DFT results

Cl on O's site in amorphous InGaZnO4 of low density (5.24 g/cm³) (at an O site originally bonded to Ga at 1.81 Å, Ga at 1.86 Å, Zn at 2.00 Å, Fermi level at the conduction band minimum, against ½Cl2 and ½O2) was studied in HISS (remark: a learned potential made the glass; not checked against measurements; one site in one model), where its energy required to form the defect in charge state +1 equals 2.11 eV.

Within RPBE//rev-vdW-DF2, Rh(EtCp) adsorbed on Rh(111) precovered with 3.0 I per nm² (cell cross-section 1.01 nm^2) (remark: the same calculation in rev-vdW-DF2 missed its lab check on clean surfaces) is found to have an E_f [reference phases: Rh(s), CH4(g), H2(g)] of 8.16 eV and a ΔE_ads relative to the clean surface (positive = weaker adsorption) of 0.39 eV.

oxygen interstitial near the heterointerface of an amorphous HfO2 film on amorphous InGaZnO4 (1.8 Å into the amorphous HfO2 from interface 1, bonded to 3 Hf at charge +2, bonded to 1 Ga + 2 Hf + 1 In at charge -2, Fermi level at the VBM of amorphous InGaZnO4, against O2 molecules) was studied in HISS (remark: one site in one model; the defect moves or rebonds away from this site; not checked against measurements), where its formation energy of the +1 charge state equals -1.25 eV, its formation energy of the 0 charge state equals 0.57 eV and its formation energy of the -1 charge state equals 4.16 eV.

SiF2CH3 adsorbed at the Ni-terminated (100) face of δ-Ni2Si, with axes b < a < c was studied in rev-vdW-DF2 (remark: this method missed its lab check), where its ΔE_form (ref. CH4(g), SiH4(g), HF(g), H2(g)) equals -3.35 eV.

vacant N site near the junction of Si4O5N2 with the (001) surface of Si (2.1 Å into the a-Si4O5N2 layer from interface 1, bonded to 3 Si, EF at EV(Si), reference: N2 molecules) was studied in DFT (r2SCAN) (remark: one site in one model; the defect moves or rebonds away from this site; not checked against measurements), where its formation energy of the +1 charge state equals 3.48 eV.

Within DD-PBE0, interstitial fluorine in amorphous indium gallium zinc oxide (In:Ga:Zn = 2:1:1) (site where it relaxes to a fluoride ion in the -1 charge state, F coordinated to Ga (2.05 Å) and In (2.41 Å), Fermi level at the CBM, relative to ½F2) (remark: a learned potential made the glass; not checked against measurements; one site in one model) is found to have an energy required to form the defect in charge state -1 of -2.88 eV.

Within RPBE//rev-vdW-DF2, MoH2(cyclo[CCHCHCHCH])Cp adsorbed on Mo(111) (remark: the same calculation in rev-vdW-DF2 missed its lab check) is found to have an E_f [reference phases: Mo(s), CH4(g), H2(g)] of 10.37 eV.

Within rev-vdW-DF2, BHOCH(CH2N(CH3)2)(CH3)* on Cu(111) (remark: this method missed its lab check) is found to have a formation energy with gas-phase BH3, H2O, CH4, NH3 and H2 molecules as reference of 2.24 eV.